Q: What does PBE give for a Mn-for-vanadium substitution in VMo₃N₄ (#164) (1 in 4) (remark: doubtful: it includes the strain energy of another functional's geometry)?
A: The substitution energy E_sub is 1.67 eV.

Q: What does LDA give for the (11-20) surface of Al2PAs (P3m1) (9.9 Å film)?
A: The calculated Eg (direct) is 1.834 eV.

Q: What does PBE give for a (001) slab of HfTiO₄ (#12) (13.0 Å film)?
A: The electron affinity is 5.34 eV.

Task: estimate the r2SCAN+D3(BJ) result for a sheet of monoclinic As2Se3 (P21/c) (2 layers).
Answer: mean nearest-neighbour distance 2.400 angstrom, vertical distance between the top and bottom atoms 8.073 angstrom and mean spacing of neighbouring layers 5.034 angstrom

Q: What does PBEsol give for CsRbTl₂Cl₆ (#216)?
A: The reciprocal of the direction-averaged inverse hole effective mass is 0.574 m0 and the highest Gamma-point phonon wavenumber of the calculated cell is 224.0 cm^-1.

Q: What does r2SCAN+D3(BJ) give for a free-standing 2D crystal of CdSn₅O₆ (#25) (2 layers) (remark: doubtful)?
A: The ionisation energy is 3.68 eV.

Task: estimate the PBEsol result for Hg₄SeTe₂S (#6).
Answer: formation enthalpy -0.15 eV per atom

Q: What does r²SCAN give for In₄B₂P₃As₃ (#8)?
A: The calculated bandgap is 0.25 eV.

Task: estimate the PBE+D3(BJ) result for the (11-20) surface of In3P2As (P3m1) (6.4 Å film).
Answer: calculated Eg (direct) 0.898 eV

Q: What does PET-MAD-S 1.6 (machine-learned potential) give for CaMgF₄ (#123)?
A: The cell volume per atom is 11.7 Å^3/atom.

Task: estimate the r2SCAN+rVV10 result for a free-standing 2D crystal of MoSSe (#164) (1 layer) (remark: doubtful).
Answer: ionisation energy 6.21 eV

Task: estimate the PBE result for a (110) slab of CoFe (#221) (7.9 Å film) (remark: doubtful: it includes the strain energy of another functional's geometry).
Answer: surface energy 2.30 J/m2